With HSE06 on r²SCAN geometries, we obtain for an O atom (bonded to 3 Ga and 1 Zn; 3.31 Å from the defect) at an O vacancy (charge 0; the missing O was bonded to 2 In and 1 Ga; nearest metals Ga at 1.6 Å, In at 1.8 Å, In at 2.4 Å, Ga at 3.3 Å and Zn at 3.4 Å) in amorphous InGaZnO4 quenched at 3 K/ps (remark: such values missed their lab check; a learned potential made the glass) a ¹⁷O QCC (C_Q) of 2.87 MHz. With harmonic transition-state theory on rev-vdW-DF2, we obtain for the reaction Mo(N(CH3)2)4* → Mo(CH3NCH2)(N(CH3)2)3* + H* on Mo(110) precovered with 9.1 NH per nm² (1.75 nm² of surface per periodic cell) (remark: this method missed its lab check on clean surfaces' barriers; the layer rearranges into a higher form than its reference, and a lower one may exist; may be too fast, as any rise to the separated fragments isn't counted) a log10(k_1/s⁻¹), forward step, T = 200 °C of 9.1, a log10(k_1/s⁻¹), forward step, T = 300 °C of 9.7, a log10(k_1/s⁻¹), forward step, T = 400 °C of 10.2 and a log10 of the reactive sticking probability at 300 °C, assuming no blocking by the layer of -3.1. Calculations on boron at the carbon position in zinc-blende SiC with DD-RSH-CAM (remark: a lower state may be missing; this method missed its lab check on levels) yield an emission bandwidth at room temperature for electron capture by a center of charge 0 of 0.45 eV. Calculations on Heusler LiAg2In [Fm-3m, #225] (r²SCAN geometry) with PBEsol + Boltzmann transport with a constant mean free path (remark: the same calculation in r2SCAN missed its lab check) yield an ordinary low-field Hall coefficient R_H at 295 K (negative for electrons) of 0.638 ×10⁻¹⁰ m³/C. Calculations on the reaction O-H* + PCl3 → O-PCl2* + HCl on amorphous HfO2 with 6.7 OH/nm² (cell footprint 1.19 nm²) with HSE06-D3(BJ)//r²SCAN+rVV10 (remark: r2SCAN+rVV10 missed its lab check on barriers; one patch of a glass that a learned potential made; other bonds change too) yield a barrier height measured from the adsorbed state of 0.68 eV and an E_TS relative to the separated reactants of -0.29 eV. With a collision-limit estimate on r²SCAN-D4//PBE0-D3(BJ), we obtain for the gas-phase reaction Ir(MeCp)(C2H4)2 → Ir(MeCp)(C2H4) + C2H4 (remark: not checked against measurements) a common logarithm of an upper bound on the high-pressure-limit rate constant in s⁻¹ at 200 °C of -3.5, a common logarithm of an upper bound on the high-pressure-limit rate constant in s⁻¹ at 300 °C of 0.4 and a common logarithm of an upper bound on the high-pressure-limit rate constant in s⁻¹ at 400 °C of 3.1. Calculations on heavily As-doped Si3Ge (P-4m2) with 3.12% substitution on the Ge sublattice (3.8×10²⁰ cm⁻³) (ordered alloy host at its undoped r2SCAN lattice constants, with a periodic neutral impurity array) with r2SCAN (remark: not checked against measurements; rough, as the carriers share unlike valleys) yield an average relative change in lattice parameter for an unconstrained cell of -0.030 %, a lattice strain Δc/c₀ at zero stress of 0.057 %, a linear strain transverse to c on releasing the cell constraint of -0.073 %, a linear lattice dilation per unit dopant density of -0.80 Å³ and a calculated lattice-strain component of ΔE_g upon doping of -0.009 eV. Calculations on the W_Al-N_i pair in Al [Fm-3m, #225] (supercell of 108 sites, pair distance 4.29 Å, 1 shared host neighbour, N with 4 neighbouring Al) with RPBE on rescaled r²SCAN geometries (remark: not checked against measurements; takes r2SCAN's k-mesh correction, which is too large for this functional; the interaction reaches far, so further shells and periodic images may matter; may not be converged with the k-mesh) yield a binding energy (positive for attraction) of 0.152 eV. Calculations on the gas-phase ion-pair formation e⁻ + ZnEt(SH) → Zn(SH)⁻ + C2H5⁺ + e⁻ with B2GP-PLYP-D3(BJ)//ωB97X-D3(BJ) (remark: not checked against measurements) yield a thermodynamic threshold (T = 0 K) of 9.20 eV. Calculations on the Σ5 (310)[001] symmetric tilt grain boundary in rock-salt HfN with RPBE (remark: not checked against measurements; a lower structure may exist) yield a separation work of 1.84 J/m^2. Calculations on the reaction Pt(MeCp)(CH3)3(g) + SiH2I2(g) → PtSi(s) + cyclo[C(CH2)CHCHCHCH](g) + 3/2 C2H4(g) + 2 H2(g) + 2 HI(g) with ωB97M(2) with measured sublimation enthalpies and rev-vdW-DF2's formation energy of the solid (remark: the same calculation in ωB97M-V missed its lab check) yield an enthalpy of reaction at 298 K of 1.24 eV. With BEEF-vdW on rev-vdW-DF2 geometries, we obtain for an ordered monolayer of the silanetriol C6H7F9O3Si (O-H* + R-Si(OH)3 → O-Si(OH)2R* + H2O, R = 1H,1H,2H,2H-perfluorohexyl) on (0001) face of α-quartz (SiO2) carrying 9.7 geminal silanol groups per square nanometre (surface density 3.25 molecules per nm², 2 in each cell) (remark: not checked against measurements; the silanes aren't cross-linked) a per-molecule reaction energy ΔE_r (from the uncoated surface and gaseous reactant, ΔE_r < 0 favorable) of -0.61 eV. With r²SCAN+rVV10, we obtain for the reaction Zr(HCOO)4* → Zr vacancy + Zr(HCOO)4(g) at a top Zr atom (originally bonded to already come out onto the surface, 6.4 Å from its site, and has 6 F) on fluorinated (-111) surface of monoclinic ZrO2 with 18.0 F atoms per nm² (reconstructed surface, 1.33 nm² cell) (remark: not checked against measurements; includes a rearrangement of the surface; the surface has many rebuilt forms, and lower ones may exist; the surface is metastable, as it has a lower form) an E_des of the etch product of 3.96 eV. Calculations on CH3CH2CH3* dissociation to CH3CHCH3* + H* on the CoSi(100) surface exposing both Co and Si with r²SCAN+rVV10//rev-vdW-DF2 (remark: the same calculation in rev-vdW-DF2 missed its lab check; the slab's lower magnetic state isn't used) yield an energy barrier for the surface reaction from the adsorbed initial state of 0.68 eV and an E_TS − E(gas-phase reactant) of 0.15 eV. With RPBE, we obtain for a single Ir adatom on Ir(111) with the in-plane lattice expanded by 3% in both directions (remark: not checked against measurements) an adatom migration barrier for hopping in the most favorable direction of 0.685 eV. Calculations on the reaction RuO(dmpd)* → RuO* + dmpd* on Ru(10-11) (dmpd: 2,4-dimethylpentadienyl) with rev-vdW-DF2 yield a Ru-C bond length in the transition state (breaking bond) of 2.30 Å, an abs(ν_imag) at the TS, rigid slab of 128 cm-1, a q_Bader(ads) at the TS of -1.13 e and a ΔZPE‡ (forward) of -0.09 eV. Calculations on the complexation of [MoCl(OH)3(H2O)2] by Cl⁻ in water that consumes H⁺ and yields [MoOCl2(H2O)3] plus H2O with LC-ωPBE-D3(BJ)/SMD//B3LYP-D4 with no outer waters and a literature proton hydration energy (remark: not checked against measurements, and ωB97M-V/SMD's mean absolute error on binding constants is 8.1 log units) yield a base-10 logarithm of the equilibrium constant at 25 °C of 7.5. With r2SCAN, we obtain for a free-standing 0.66 nm thick (111) film of Rh [Fm-3m] (3 atomic layers, with 8 Cl atoms/nm² adsorbed in an ordered layer on the top face, 300 K, current along [10-1], by projection on atomic spheres) (remark: the adsorbed atoms are so close that they probably repel and overlap) a ballistic conductance projected onto the Cl adsorbate, normalized to the total of 2.7 %, a G_layer/G_total (ballistic, layer 1 from the top) of 30.1 %, a G_layer/G_total (ballistic, layer 2 from the top) of 34.0 % and a G_layer/G_total (ballistic, layer 3 from the top) of 33.2 %. With HSE06, we obtain for a Si dangling bond (backed by two N and one O) with added Cl near the interface of Si4O5N2 on Si(001) (at a depth of 4.1 Å in amorphous Si4O5N2 from interface 1) (remark: one site in one model; the site was built around H, so may be tight; a lower structure may be missing; not checked against measurements) a Cl binding energy at fixed charge state q = 0 (free-atom reference, positive = bound) of 2.37 eV, a binding energy relative to an isolated Cl atom with the Fermi level at the Si valence band maximum (positive = bound) of 2.37 eV, a BE relative to gas-phase atomic Cl (E_F = (E_C + E_V)/2 of Si, positive = favorable binding) of 2.37 eV and an energy gained on binding a free chlorine atom when the Fermi level lies at the conduction band minimum of silicon of 2.37 eV. With r²SCAN+rVV10, we obtain for the band of the antisymmetric N-H stretch of hydrogen-bonded NH2 bonded to two Si (one mode per cell) at the reacting site after the step N-MoF5* + NH3 → N-MoF4(NH2)* + HF (earlier: MoF6 binds at N-H and loses F as HF; one surface proton had also moved) on (0001) surface of β-Si3N4 bearing 6.0 NH2 and 6.0 NH per square nanometer (cell covering 1.5 square nanometres) (remark: such values missed their lab check in r2SCAN+rVV10; the product may have lower forms; rough for a hydrogen-bonded group) an anharmonicity-corrected wavenumber (Morse model) of 2914 cm-1. With PBEsol on rescaled r²SCAN geometries, we obtain for a suspended 1.46 nm diameter [100]-oriented nanowire of RhAl [Pm-3m, #221] (38-atom Al19Rh19 repeat unit, axial transport at 300 K) (remark: not checked against measurements) a ballistic conductance G with a rigid -0.2 eV shift of the Fermi level of 14.0 G₀, a ballistic conductance G with a rigid -0.1 eV shift of the Fermi level of 11.7 G₀, a ballistic conductance G with a rigid +0.1 eV shift of the Fermi level of 11.2 G₀ and a ballistic conductance G with a rigid +0.2 eV shift of the Fermi level of 10.5 G₀. Calculations on the gas-phase dissociative ionization e⁻ + NMe3 → NMe2 + CH3⁺ + 2 e⁻ (parent molecule: trimethylamine) with ωB97M-V//ωB97X-D3(BJ) yield a thermodynamic threshold (T = 0 K) of 13.02 eV. With rev-vdW-DF2, we obtain for an adlayer of atomic Cl on Al/Ir-terminated IrAl(110) (1.02 nm² cell) a Φ at 5.9 adsorbates per nm² of 5.52 eV, a Bader net charge per adsorbed species (mean) at 5.9/nm² of -0.63 e, a Φ at 6.8 adsorbates per nm² of 5.52 eV, a Bader net charge per adsorbed species (mean) at 6.8/nm² of -0.64 e, a Φ at 7.8 adsorbates per nm² of 5.58 eV and a Bader net charge per adsorbed species (mean) at 7.8/nm² of -0.65 e. Calculations on CH3CH(CH2)NC(CH3)O* + O* -> CH3CH(CH)NC(CH3)O* + OH* on Co (0001) with r²SCAN+rVV10//rev-vdW-DF2 (remark: the same calculation in rev-vdW-DF2 missed its lab check) yield a reaction barrier referenced to the separately adsorbed reactants of 1.11 eV. Calculations on InClI2 → InClI + I (gas phase) with ωB97M-V//ωB97X-D3(BJ) (remark: not checked against measurements) yield a bond strength (BDE, 0 K) of 2.52 eV. With RPBE//rev-vdW-DF2, we obtain for the elementary step OSiO* + * → SiO* + O* on tetragonal MoSi2(112) with Si termination (remark: not checked against measurements; the surface itself rearranges) a surface reaction energy ΔE, each adsorbate in its own cell of 0.80 eV. Calculations on an O atom (bonded to 3 In and 1 Ga; 3.36 Å from the defect) at interstitial H (charge -1; as a hydroxyl; nearest metals Zn at 2.5 Å, Ga at 2.6 Å, Zn at 2.6 Å, Zn at 2.6 Å and In at 2.7 Å) in amorphous oxide with a metal composition of In:Ga:Zn = 3:1:2 with HSE06 on r²SCAN geometries (remark: such values missed their lab check; a learned potential made the glass; it may ionize in a larger cell; metals trap two of the electrons, and in HSE06 such forms are almost never as stable as charge +1; includes a lasting rearrangement of the glass) yield a ¹⁷O QCC (C_Q) of 2.82 MHz. With HSE06 on r²SCAN geometries, we obtain for a Ga atom (bonded to 4 O; 3.68 Å from the defect) at interstitial H (charge -1; as H on metal; nearest metals Ga at 1.6 Å, Ga at 2.4 Å, Zn at 2.4 Å, Ga at 2.8 Å and Zn at 2.9 Å) in amorphous oxide with a metal composition of In:Ga:Zn = 1:3:2 (remark: such values missed their lab check; a learned potential made the glass; usually not the lowest form at this charge; includes a lasting rearrangement of the glass) a nuclear quadrupole coupling constant C_Q of ⁷¹Ga of -17.3 MHz. With DD-r²SCAN, we obtain for the gallium–vacancy complex (Ga_Ge–V_Ge) in diamond-cubic Ge [Fd-3m, #227] (overall spin moment 0 μB when the defect charge is -1, 1 μB when it is -2) (remark: the spin is unsure; depends on the cell's size; such values missed their lab check) a vertical optical emission energy, conduction band to defect, charge -1 before capture of 0.33 eV, an E_abs for electron photoemission to the conduction band from q = -2 (vertical) of 0.38 eV, a photon energy of vertical emission on hole capture at charge -2, if radiative of 0.33 eV and a vertical excitation energy from the VBM to the defect level, initial charge state -1 of 0.37 eV. Calculations on the initial uptake of tetrakis(dimethylamido)molybdenum after the inhibitor acetic acid (100 Pa; a full layer wherever it stays) on clean molybdenum (110) versus OH-terminated amorphous SiO2 (4.1 OH/nm²) (under 10 Pa of precursor) with transition-state theory on r²SCAN+rVV10 (no better than guessing on published processes) (remark: this method missed its lab check on sticking probabilities; first steps on ideal surfaces, not a film's selectivity; one patch of a glass that a learned potential made; the limits are for a further step that takes 1 s or no time; the slab has a lower form; this approach missed its lab check on selectivity; uptake on SiO2 is rough) yield a lower estimate of log10 of the relative uptake rate, Mo(110) vs. SiO2, at T = 150 °C of -0.8 and an upper bound of log_10(r_Mo(110)/r_SiO2), r = uptake rate, at 150 °C of 3.3. With r²SCAN-D4//ωB97X-D3(BJ), we obtain for gas-phase negative ion formation via e⁻ + SiCl(OSiH3) → Si(OSiH3) + Cl⁻ (remark: not checked against measurements) a thermodynamic threshold (T = 0 K) of 1.07 eV. With scalar-relativistic r²SCAN, we obtain for the Ga + Ge system (two neutral atoms in free space) (ΔE = E_pair − ΣE_atom, lowest electronic state identified) (remark: not checked against measurements) an interatomic potential at 2 Å of -1.331 eV and an interatomic potential at 2.2 Å of -2.285 eV.